Compound	System	Functional	Remark	Result
amorphous Si2N2O with 1.7 NH2, 3.4 OH and 3.4 NH per nm²	etch step (*N)(*O)2Si(NH2) + HCl(g) → (*N)(*O)2SiCl + NH3(g) (HCl replacing NH2), at the Si that starts bonded to O at 1.63, O at 1.64, N at 1.71 and N at 1.72 Å, whose 1.71 Å bond breaks, 1.18 nm² cell	rev-vdW-DF2//r²SCAN+rVV10	r2SCAN+rVV10 missed its lab check on barriers; a higher saddle may lie on the way; its edge-sharing tetrahedra may be unusually reactive; one patch of a glass that a learned potential made; one site of one small amorphous model; the saddle covers only a later part of the step; the surface is metastable, as it has a lower form	transition state energy E_TS referenced to the free reactants -0.19 eV
organosilicate glass (SiCOH) with one methyl group to each Si (modelled as Si22C22O33H66)	reaction Si-CH3 + H2S → Si-SH + CH4 of one molecule with one Si-CH3 bond, at one 1.85 Å bond picked for a low product, with the attacked Si bonded to 2 O and 2 C, and the leaving C to 3 H and 1 Si at angles of 111°, 111° and 112° to the bond	PBE0-D3(BJ) on r²SCAN+rVV10 geometries	barely checked against measurements; the glass is a bond-switching model; probably about 0.2 eV too low, to judge by coupled cluster on molecules	TS energy (relative to the isolated molecule and bare glass) 2.08 eV; E_TS − E(lowest state of the molecule beside the bond) 2.32 eV
non-crystalline SiOCN with 11 atom % H (represented by Si40O40N18C10H14)	reaction Si-O + CH3OH → Si-OCH3 + H-O of one molecule with one Si-O bond, at one 1.64 Å bond picked as typical, with the attacked Si bonded to 2 O and 2 C, and the leaving O to 2 Si at an angle of 120° to the bond	r²SCAN on r²SCAN+rVV10 geometries	barely checked against measurements; the glass is a bond-switching model; other bonds change too; probably about 0.2 eV too low, to judge by coupled cluster on molecules; the attacked bond doesn't fully break	TS energy (relative to the isolated molecule and bare glass) 2.38 eV; E_TS − E(lowest state of the molecule beside the bond) 2.79 eV
glassy GeS2	reaction Ge-S + HBr → Ge-Br + H-S of one molecule with one Ge-S bond, at one 2.27 Å bond picked as typical, with the attacked Ge bonded to 4 S, and the leaving S to 2 Ge at an angle of 82° to the bond	rev-vdW-DF2 on r²SCAN+rVV10 geometries	barely checked against measurements; a learned potential made the glass; probably about 0.2 eV too low, to judge by coupled cluster on molecules	TS energy (relative to the isolated molecule and bare glass) 0.59 eV; E_TS − E(lowest state of the molecule beside the bond) 0.93 eV
glassy InGaZnO4	reaction Ga-O + NH3 → Ga-NH2 + H-O of one molecule with one Ga-O bond, mean over 3 typical bonds	rev-vdW-DF2 on r²SCAN+rVV10 geometries	barely checked against measurements; a learned potential made the glass; probably about 0.2 eV too low, to judge by coupled cluster on molecules; the search is unsure in glasses with a metal; at some sites the attacked bond doesn't fully break; at some sites it includes a lasting rearrangement of the glass	TS energy (relative to the isolated molecule and bare glass) 2.49 eV
SiCO glass without hydrogen (carbon content 9 at.%, represented by Si42C10O64)	reaction Si-O + HBr → Si-Br + H-O of one molecule with one Si-O bond, at one 1.65 Å bond picked for a low transition state, with the attacked Si bonded to 3 O and 1 C, and the leaving O to 2 Si at an angle of 92° to the bond	r²SCAN on r²SCAN+rVV10 geometries	barely checked against measurements; the glass is a bond-switching model; probably about 0.2 eV too low, to judge by coupled cluster on molecules; the highest of 2 saddles	TS energy (relative to the isolated molecule and bare glass) 0.26 eV; E_TS − E(lowest state of the molecule beside the bond) 0.51 eV
hydroxylated (101) surface of α-cristobalite SiO2, 4.9 OH nm⁻², all single silanols	reaction O-AlMeCl* + OH → O-AlCl(OH)* + Me (ligand's substitution by a radical; following O-H* + AlMe2Cl → O-AlMeCl* + CH4; the grafted Al is bonded to one O and one OH of the surface), 1.63 nm² cell	ωB97M-V//r²SCAN+rVV10 with a CCSD(T) cluster correction	not checked against measurements; a barrierless path may exist; the saddle may be that of another motion	relative energy of the transition state (zero = separated reactants) -1.20 eV; reverse reaction barrier relative to the adsorbed product state 0.88 eV
glassy Si4O5N2	reaction Si-O + HBr → Si-Br + H-O of one molecule with one Si-O bond, at one 1.64 Å bond picked for a low transition state and for a low product, with the attacked Si bonded to 3 O and 1 N, and the leaving O to 2 Si at an angle of 94° to the bond	r²SCAN on r²SCAN+rVV10 geometries	barely checked against measurements; a learned potential made the glass; probably about 0.2 eV too low, to judge by coupled cluster on molecules	TS energy (relative to the isolated molecule and bare glass) 0.28 eV; E_TS − E(lowest state of the molecule beside the bond) 0.36 eV